First-principles data

Li4NiFeSc4O10 (#15) by r2SCAN+U => volume 9.9 Å³/atom
Al2AsP (P-4m2) by r2SCAN => bulk modulus 83 GPa